Calculated properties

orthorhombic MnBi$_2$ [Pnnm, No. 58] was studied in vdW-DF2 (remark: not the ground state; doubtful: it relaxed to a cell whose proportions differ from the given one's by over 8%), where its V/N equals 30.6 Å³/atom.
tetragonal ordered Mg$_{0.5}$Zn$_{0.5}$Ti [P4mm, No. 99] was studied in r²SCAN, where its density of states within about 0.2 eV of the Fermi energy equals 0.779 states/eV per atom, its mean Fermi speed equals 2.929 10⁵ m/s, its intraband plasma frequency ω$_p$ (isotropic average) equals 3.631 eV, its ω$_p$ (basal plane) equals 3.530 eV, its bare c-axis plasma frequency ω$_p$,c equals 3.824 eV and its ρ$_{0λ}$ averaged over transport directions equals 13.55 10⁻¹⁶ Ω m².
hexagonal bismuth selenobromide (BiSeBr) [P6$_3$mc, No. 186] (biaxially strained by +2.25% in the (0001) plane) was studied in PET-MAD-S 1.6+D3(BJ) (machine-learned potential), where its strain energy equals 5.531 meV atom⁻¹ and its ⟨σ$_∥$⟩ (tension positive) equals 1.230 GPa.
Within HSE06, monoclinic Na$_2$Al$_2$OSe$_3$ [C2, No. 5] is found to have a formation energy of -1.52 eV atom⁻¹.
Within PBEsol+D3(BJ), hexagonal LiSrSb [P$\bar{6}$m2, No. 187] is found to have a computed minimum direct band gap of 0.904 eV.
Within PBEsol, monoclinic Ga$_2$AlB$_3$N$_2$P$_4$ [Cm, No. 8] is found to have a lowest zone-center optical phonon frequency (negative if imaginary) of 77.25 cm-1.
Within PBEsol, AuCu3Li4 [P4/mmm] is found to have a density of states within about 0.2 eV of the Fermi energy of 0.285 states/eV per atom, an isotropic shear modulus μ (Hill approximation) of 32.01 GPa, a polycrystalline Young's modulus (Hill) of 82.67 GPa, an elastic stiffness c11 of 100.7 GPa, an elastic stiffness c12 of 75.50 GPa and an elastic stiffness c13 of 45.30 GPa.
LiSrP [R-3m] was studied in PBEsol, where its V/N equals 26.2 Å³/atom.
Within HSE12s, monoclinic Cu$_2$MgSiS$_4$ [Pc, No. 7] is found to have a CBM effective mass of 0.26 m0.
trigonal CsK$_2$I$_3$ [P$\bar{3}$m1, No. 164] was studied in vdW-DF2, where its computed electronic band gap equals 3.43 eV.
orthorhombic FrK$_3$Br$_4$ [Cmmm, No. 65] (lattice parameters set to FrRb$_3$Br$_4$ values) was studied in HSE06, where its computed electronic band gap equals 4.99 eV.
Within PET-OMAD-S (machine-learned potential), tetragonal BaGa$_3$Mg [I4mm, No. 107] is found to have a formation energy of -0.34 eV atom⁻¹.